First-principles data

[DFT (r2SCAN)] 4H-SiC, B at the Si position complexed with C on the Si site: transition level above valence band (+1/0) = -0.05 eV, transition level above valence band (0/-1) = 0.52 eV
[r2SCAN with HSE06 band edges] baddeleyite-type HfO2, B at the Hf position: transition level above valence band (0/-1) = 1.14 eV, transition level below conduction band (0/-1) = 4.55 eV
[r2SCAN with HSE06 band edges] Rh2O3(II)-type Ga2O3, Ga vacancy (remark: further charges may be stable): transition level above valence band (-2/-3) = 2.38 eV, transition level below conduction band (-2/-3) = 1.92 eV
[r2SCAN+rVV10 with HSE06 band edges] Hg2 Mg1 S3 (Cmc21), Hg on the S site, site multiplicity 8, Wyckoff letter b, coordinates 0.16, 0.33, 0.88 (remark: further charges may be stable): transition level above valence band (+2/0) = 1.53 eV, transition level below conduction band (+2/0) = 0.22 eV
[hybrid DFT (HSE06)] KPt2S3 (R-3m), interstitial H: transition level above valence band (+1/0) = 0.76 eV, transition level below conduction band (+1/0) = 1.35 eV, transition level above valence band (0/-1) = 1.58 eV, transition level below conduction band (0/-1) = 0.53 eV
[hybrid DFT (HSE06)] Ga2Si2O7 (P21/c), interstitial H: transition level above valence band (+1/-1) = 4.80 eV, transition level below conduction band (+1/-1) = 1.03 eV
[hybrid DFT (HSE06)] Br2 Zn1 (I41/acd), Al at the Zn position: transition level above valence band (+1/-1) = 3.69 eV, transition level below conduction band (+1/-1) = 0.83 eV
[hybrid DFT (HSE06)] MgCd7Te8 (F-43m), Dy on Cd's site, site 4b at 0.5 0.5 0.5 (remark: 4f levels left out): transition level above valence band (+1/0) = 1.74 eV, transition level below conduction band (+1/0) = 0.02 eV
[r2SCAN with HSE06 band edges] Bi2 Ge1 O5 (Cmc21), Sn at the Bi position: transition level above valence band (+1/-1) = 2.32 eV, transition level below conduction band (+1/-1) = 1.45 eV
[hybrid DFT (HSE06)] BaSi6N8 (Imm2), N vacancy, site 4c at 0.22 0 0.54: transition level above valence band (+2/+1) = 0.04 eV, transition level below conduction band (+2/+1) = 4.48 eV, transition level above valence band (+1/0) = 3.33 eV, transition level below conduction band (+1/0) = 1.19 eV, transition level above valence band (0/-1) = 3.70 eV, transition level below conduction band (0/-1) = 0.82 eV
[DD-RSH-CAM] Ba1 Pd1 Te1 (I41md), I at the Te position: transition level above valence band (+1/0) = 1.14 eV, transition level below conduction band (+1/0) = 0.00 eV
[hybrid DFT (HSE06)] Al1 O6 Sc1 Te1 (P-31c), Mg at the Sc position (remark: further charges may be stable): transition level above valence band (0/-1) = 0.79 eV, transition level below conduction band (0/-1) = 4.50 eV
[hybrid DFT (HSE06)] y-Y2Si2O7, C at the O position, crystallographic site 2e, x/a = 0.99, y/b = 0.25, z/c = 0.34 (remark: further charges may be stable): transition level above valence band (+4/+2) = 2.78 eV, transition level below conduction band (+4/+2) = 4.29 eV, transition level above valence band (+2/0) = 2.96 eV, transition level below conduction band (+2/0) = 4.11 eV, transition level above valence band (0/-1) = 3.53 eV, transition level below conduction band (0/-1) = 3.54 eV
[r2SCAN with HSE06 band edges] 2H-CuInO2 (P63/mmc), Mg at the Cu position: transition level above valence band (+1/0) = 1.58 eV, transition level below conduction band (+1/0) = 0.10 eV
[DFT (r2SCAN)] Hf1 O4 Zr1 (Pc), W at the Hf position complexed with a Zr vacancy, ordered alloy (remark: the host may rearrange around W_Hf–v_Zr(+1); a level of W_Hf–v_Zr may be missing): transition level above valence band (+1/0) = 0.78 eV
[hybrid DFT (HSE06)] Al2 Se3 (Cc), Al on the Se site, site 4a: 0.15 0.25 0.89 (remark: further charges may be stable): transition level above valence band (0/-1) = 1.57 eV, transition level below conduction band (0/-1) = 1.39 eV
[r2SCAN with HSE06 band edges] Ag2ZnSiSe4 (I-4), P on Si's site: transition level above valence band (+1/0) = 1.42 eV, transition level below conduction band (+1/0) = 0.56 eV, transition level above valence band (0/-1) = 1.66 eV, transition level below conduction band (0/-1) = 0.31 eV
[r2SCAN with HSE06 band edges] Ba1 F2 O7 Si2 Y2 (P-1), Zr at the Y position, on the 2i (0.17, 0.2, 0.62) site: transition level above valence band (+1/0) = 5.12 eV, transition level below conduction band (+1/0) = 1.81 eV, transition level above valence band (0/-1) = 6.14 eV, transition level below conduction band (0/-1) = 0.79 eV
[hybrid DFT (HSE06)] Cs3 H5 Zn1 (I4/mcm), Li at an interstitial site (remark: further charges may be stable): transition level above valence band (+1/0) = 3.34 eV, transition level below conduction band (+1/0) = 0.36 eV
[DD-RSH-CAM] Ge1 Li4 O4 (Cmcm), Li on the Ge site: transition level above valence band (-2/-3) = 6.26 eV, transition level below conduction band (-2/-3) = 2.39 eV
[r2SCAN with HSE06 band edges] SnGeO4 (Cmmm), Al on Ge's site (remark: further charges may be stable): transition level above valence band (0/-1) = 0.91 eV, transition level below conduction band (0/-1) = 2.06 eV
[hybrid DFT (HSE06)] O9 P2 Te2 (Cc), F at the O position, site 4a: 0.07 0.09 0.17 (remark: further charges may be stable): transition level above valence band (+1/0) = 3.87 eV, transition level below conduction band (+1/0) = 1.20 eV, transition level above valence band (0/-1) = 4.00 eV, transition level below conduction band (0/-1) = 1.07 eV
[r2SCAN with HSE06 band edges] Cu4 P10 Sn1 (R3m), Sn vacancy (remark: further charges may be stable): transition level above valence band (0/-1) = 0.02 eV, transition level below conduction band (0/-1) = 1.02 eV, transition level above valence band (-1/-2) = 0.09 eV, transition level below conduction band (-1/-2) = 0.95 eV
[r2SCAN+rVV10 with HSE06 band edges] Br2 La1 S2 Sb1 (P21/c), Te at the Sb position, crystallographic site 4e, x/a = 0.23, y/b = 0.05, z/c = 0.96: transition level above valence band (+1/0) = 1.53 eV, transition level below conduction band (+1/0) = 1.46 eV, transition level above valence band (0/-1) = 1.75 eV, transition level below conduction band (0/-1) = 1.24 eV
[hybrid DFT (HSE06)] Cd3 Se1 Te2 (Cc), Se self-interstitial: transition level above valence band (+2/+1) = 0.07 eV, transition level below conduction band (+2/+1) = 1.40 eV, transition level above valence band (+1/0) = 0.31 eV, transition level below conduction band (+1/0) = 1.16 eV
[r2SCAN with HSE06 band edges] Cu1 Ga1 Se3 Zn1 (Cm), Al at the Zn position: transition level above valence band (+1/0) = 1.18 eV, transition level below conduction band (+1/0) = 0.01 eV
[hybrid DFT (HSE06)] SrCuSeF (P4/nmm), F on Se's site: transition level above valence band (+1/-1) = 1.14 eV, transition level below conduction band (+1/-1) = 1.34 eV
[r2SCAN with HSE06 band edges] zinc-blende BeSe, As at the Se position (remark: further charges may be stable): transition level above valence band (0/-1) = 1.29 eV, transition level below conduction band (0/-1) = 2.20 eV
[DD-RSH-CAM] cubic BaZrO3 (Pm-3m), H at an interstitial site: transition level above valence band (+1/-1) = 4.84 eV, transition level below conduction band (+1/-1) = 0.97 eV
[r2SCAN with HSE06 band edges] Mg2InSbN4 (Pmn21), In on Mg's site: transition level above valence band (+1/0) = 2.21 eV, transition level below conduction band (+1/0) = 0.03 eV
[r2SCAN with HSE06 band edges] Li2HfO3 (C2/c), Mg on Li's site, site 4e at 0 0.24 0.25 (remark: further charges may be stable): transition level above valence band (+1/0) = 5.41 eV, transition level below conduction band (+1/0) = 0.60 eV
[hybrid DFT (HSE06)] scheelite-type CaZnF4, Zn on the Ca site: transition level above valence band (+1/0) = 0.72 eV, transition level below conduction band (+1/0) = 7.03 eV